DFT results

Q: What does TM give for S(Pt)^{0} (next to 6 Se) in SnPt2S2Se4 [No. 156] (36-atom cell, from the pure elements) (remark: doubtful: it includes the strain energy of another functional's geometry)?
A: The formation energy is 2.01 eV.

Q: What does DFT-r2SCAN give for the (001) surface of SrGa2Al [Pnma] (11.4 Å film) (remark: doubtful)?
A: The density of states within about 0.2 eV of the Fermi level is 0.371 states/eV per atom.

Task: estimate the r²SCAN+SOC result for the (001) facet of Ir2Ni [No. 62] (3.9 Å film).
Answer: surface energy 2.40 J/m²

Q: What does DFT-PBEsol give for Au(Ga)^{0} in Au6Cu2Ga [No. 12] (36-atom cell)?
A: The density of states within about 0.4 eV of the Fermi level is 0.286 states/eV per atom.

Task: estimate the DFT-PBEsol result for V(Cs)^{0} (site 4 of 4) in Cs4FeO3 [No. 2] (32-atom cell, from the pure elements).
Answer: formation energy 0.55 eV

Q: What does PET-OMat-S (machine-learned potential) give for Zr5Se4 [No. 87]?
A: The volume is 22.3 Å³ per atom.

Task: estimate the DFT-r2SCAN result for the (010) facet of CaY3Bi4 [No. 13] (8.8 Å film).
Answer: density of states within about 0.2 eV of the Fermi level 0.401 states/eV per atom

Task: estimate the DFT-r2SCAN result for Y3Au4Si4 [Immm].
Answer: density of states within about 0.4 eV of the Fermi level 0.333 states/eV per atom

Task: estimate the DFT-PBEsol result for a (10-10) film of HfRhAs (about 11 Å thick (on the ordered crystal's own axes), with Cr for the outermost Hf).
Answer: work function 4.39 eV

Task: estimate the ωB97X result for LiHfRhPb [No. 216].
Answer: onset of strong absorption (10 per μm) 5.793 eV, reflectance at 589 nm 26.11 %, refractive index at 589 nm 3.090, extinction coefficient at 589 nm 0.000, refractive index at 193 nm 5.992 and extinction coefficient at 193 nm 1.803

Task: estimate the DFT-r2SCAN result for a neutral O vacancy (site 2 of 3) in BaV2O6 [C2/m] (27-atom cell, from the pure elements) (remark: doubtful: it includes the strain energy of another functional's geometry).
Answer: formation energy 4.38 eV

Task: estimate the r²SCAN+rVV10 result for V(Ga)^{0} (9-fold site) in CoGa5 [No. 140] (24-atom cell).
Answer: density of states within about 0.4 eV of the Fermi level 0.362 states/eV per atom

Task: estimate the DFT-PBEsol result for F(i)^{0} in K3NaMo2O8 [No. 164] (42-atom cell).
Answer: net spin moment of the cell 1 μB and largest spin moment on one atom 0.368 μB

Q: What does DFT-r2SCAN give for Co(Al) in Cu2Sb-type MnAlGe (12.5% Co)?
A: The density of states within about 0.4 eV of the Fermi level is 0.367 states/eV per atom, the spin polarisation near the Fermi level is 14.64 %, the net spin moment of the cell is 20.11 μB and the largest spin moment on one atom is 2.623 μB.

Task: estimate the DFT-PBEsol result for a neutral Se interstitial in Zr5Sb3Se [P63/mcm] (36-atom cell, from the pure elements).
Answer: formation energy 3.06 eV

Task: estimate the GAM result for a 2D sheet of ordered Hf0.25Zr0.75Se2 [No. 166] (3 layers).
Answer: electron effective mass 0.36 electron masses